Within ωB97X-D3(BJ), gaseous IO2 (name: iodine dioxide) is found to have a zero-point energy of 0.127 eV. gaseous VCl3(NCO)⁺ (singlet, cation of: trichloro(isocyanato)vanadium) was studied in ωB97X-D3(BJ), where its zero-point energy equals 0.518 eV, its lowest harmonic wavenumber equals 40 cm-1 and its highest harmonic wavenumber equals 2358 cm-1. gaseous AgCp⁺ (doublet, cation of: (cyclopentadienyl)silver) was studied in ωB97X-D3(BJ), where its zero-point energy equals 2.225 eV. gaseous c-C4H2F4 (name: 3,3,4,4-tetrafluorocyclobutene) was studied in ωB97X-D3(BJ), where its zero-point energy equals 1.532 eV. gaseous SiH2(OMe2) (name: (dimethyl ether)dihydridosilicon) was studied in ωB97X-D3(BJ), where its zero-point energy equals 2.670 eV. gaseous Mo(EtCp)(CO)2(NO)⁺ (doublet, cation of: dicarbonyl(ethylcyclopentadienyl)(nitrosyl)molybdenum) was studied in ωB97X-D3(BJ), where its zero-point energy equals 4.547 eV. gaseous Al(iPr)Cl2⁺ (doublet, cation of: dichloro(isopropyl)aluminium) was studied in ωB97X-D3(BJ), where its zero-point energy equals 2.570 eV. Within ωB97X-D3(BJ), gaseous ZrFCl⁺ (doublet, cation of: chlorofluorozirconium) is found to have a zero-point energy of 0.082 eV. gaseous SiF2I2⁺ (doublet, cation of: difluorodiiodosilane) was studied in ωB97X-D3(BJ), where its zero-point energy equals 0.226 eV, its lowest harmonic wavenumber equals 105 cm-1 and its highest harmonic wavenumber equals 1064 cm-1. Within ωB97X-D3(BJ), gaseous Mg(iPr-amd) (name: (N,N'-diisopropylacetamidinato)magnesium) is found to have a zero-point energy of 6.690 eV. Within ωB97X-D3(BJ), gaseous Ti(vinyl)(OMe)3 (name: trimethoxo(vinyl)titanium) is found to have a zero-point energy of 4.557 eV. Within ωB97X-D3(BJ), gaseous GeClBr2⁺ (singlet, cation of: dibromochlorogermyl radical) is found to have a zero-point energy of 0.101 eV. Within ωB97X-D3(BJ), gaseous SbCl2(NCO) (name: dichloro(isocyanato)antimony) is found to have a zero-point energy of 0.431 eV, a lowest harmonic wavenumber of 21 cm-1 and a highest harmonic wavenumber of 2321 cm-1. gaseous Ir(PMe3) (name: (trimethylphosphine)iridium) was studied in ωB97X-D3(BJ), where its zero-point energy equals 3.143 eV. gaseous SiMe(OEt) (name: ethoxo(methyl)silicon) was studied in ωB97X-D3(BJ), where its zero-point energy equals 2.920 eV. gaseous InOI (name: iodooxoindium) was studied in ωB97X-D3(BJ), where its zero-point energy equals 0.081 eV.